DFT-r2SCAN predicts that Ti2SiAs (Cmcm) has a bulk modulus of 129 GPa. PBEsol+DMFT at 600 K with a fixed double counting, paramagnetic gives rhombohedral Co₃Cu₅ (R-3m) (double counting: fixed, bands: pbesol, kelvin: 600) a paramagnet's gap by DMFT of 0.0 eV, a mass enhancement by DMFT of 2.08, an electronic heat capacity coefficient γ by DMFT, per formula unit of 56.9 mJ/(mol K²), a paramagnet's largest lasting local moment along one axis by DMFT of 0.82 μB and a largest instantaneous local moment along one axis by DMFT of 1.62 μB. DFT-r2SCAN predicts that orthorhombic CaMoFe (Pmmn) has a density of 4.52 g/cm³, an energy above competing phases of 97 meV/atom, a cohesive energy of 4.03 eV/atom and a states at Fermi level of 0.60 per eV per atom. HSE06 without dispersion (on r2SCAN+rVV10's structures) predicts that tetragonal ZrSn₂O₄ (I4/mmm) (scheme: MBD-FI, parts: layers) has an exfoliation energy in HSE06 without a dispersion term of 8.8 meV/Å². the learned potential PET-MAD, at its own relaxed structure and not DFT's predicts that orthorhombic gallium(II) oxide (GaO) (Pnnm) has a volume in a learned potential, at its own relaxed structure of 15.02 Å³ per atom, a formation energy in a learned potential, at its own relaxed structures of -1.710 eV per atom and an energy above rivals in a learned potential, at its own relaxed structures of 35 meV per atom. r2SCAN+DMFT at 600 K with a fixed double counting, paramagnetic predicts that tetragonal Co₃Rh₄Pt (P4/mmm) (double counting: fixed, bands: r2scan, kelvin: 600) has a paramagnet's gap by DMFT of 0.0 eV, a paramagnet's largest lasting local moment along one axis by DMFT of 1.00 μB and a largest instantaneous local moment along one axis by DMFT of 1.71 μB. DFT-r2SCAN gives monoclinic Zr₃PtB₃ (P2/m) an energy of formation of -0.9 eV per atom. DFT-HSE06 gives tetragonal Be₂AlNbN₄ (I-42m) a calculated band gap of 4.4 eV. DFT-HSE06 gives InNbO2F2 (Pna21) a calculated least direct gap of 3.08 eV, a density of 4.84 g/cm³ and an energy above competing phases of 63 meV/atom. DFT-HSE06 gives AgCuAl2O4 (P-6m2) a calculated band gap of 2.3 eV. r2SCAN+U predicts that monoclinic BaNi₂SiO₆ (P2/c) (remark: the magnetic order is undecided) has a largest atomic moment of 1.68 μB, a magnetisation of 0.05 T, a size of the spin polarisation at Fermi level of 37 % and a lead of parallel spins over the best other order of -3 meV per magnetic atom. r2SCAN+rVV10 predicts that the (301) surface of AlAsO4 (I-4) (remark: may be polar) has a surface energy of 1.3 J/m². r2SCAN+U+rVV10 gives monoclinic Cr₂OCl₄ (C2/m) a calculated band gap of 1.9 eV. DFT-r2SCAN gives monoclinic SnGe (C2/m) an energy of formation of 0.0 eV per atom. DFT-r2SCAN predicts that triclinic trilithium niobate (Li₃NbO₄) (P-1) has an energy of formation of -2.6 eV per atom. r2SCAN+U predicts that Li7Mn20O40 (Cm) has a volume of 10 Å³ per atom. r2SCAN+rVV10 gives RhMo2Te4 (P1) a volume of 25 Å³ per atom. DFT-r2SCAN gives monoclinic SrGa₂TiO₆ (C2/c) (spin-restricted) a volume of 13 Å³ per atom. DFT-r2SCAN predicts that trigonal Hf₅C₂ (P-3m1) has a volume of 17 Å³ per atom. DFT-r2SCAN gives monoclinic Na₂GeIrO₆ (P2₁/c) a volume of 10 Å³ per atom. DFT-r2SCAN predicts that Sc2Tc2O7 (Fd-3m) has a volume of 11 Å³ per atom. DFT-r2SCAN predicts that Ru3Pt3Ga (R-3m) (no spin) has an energy of formation of -0.2 eV per atom. r2SCAN+U predicts that CaW2O6 (Pmn21) has a shear modulus of 87 GPa and a Young's modulus of 221 GPa. DFT-r2SCAN gives Tl2WSe4 (C2) a net moment of 0.0 μB per atom.